Within r2SCAN, LuFe2B2 [I4/mmm] (no spin) is found to have a V/N of 11.4 Å^3/atom.